First-principles data

compound & space group & case & theory & result \\
\hline
InAl₅As₆ & P3̄m1 & Ge incorporated on the As sublattice (Ge_As) (site 2 of 3), 1 in 18 & r2SCAN+D3(BJ) & density of electronic states g(E) within roughly 0.4 eV on either side of the Fermi level 0.236 states/eV per atom \\
Ru₂Rh(001) slab & Cmcm & 10.7 Å film & DFT-r2SCAN & computed band gap 0.00 eV \\